Simulation summary

Formula & Space group & System & Functional & Result \\
\hline
Nb2CN & Imm2 & neutral N vacancy, 32-atom cell & r2SCAN meta-GGA & near-Fermi-level density of states (DOS, window half-width ≈ 0.4 eV) 0.470 states/eV per atom \\
GeSi$_3$ (11$\bar{2}$0) surface & P3m1, #156 & H-terminated 9.6 Å slab & DFT (PBE) & calculated minimum direct band gap 1.775 eV \\
GaAlO3 & R-3 & (11-20) surface, 9.9 Å film & DFT (PBE) & mean distance to the closest neighbouring atom 1.865 angstrom; slab thickness d between the centres of the outermost atoms 9.438 angstrom; separation of the closest pair of atoms 1.768 angstrom \\
Sn$_2$CuAu (10$\bar{1}$0) surface & P$\bar{3}$m1, #164 & d$_{slab}$ = 7.3 Å & DFT (PBEsol) & calculated band-gap energy 0.00 eV \\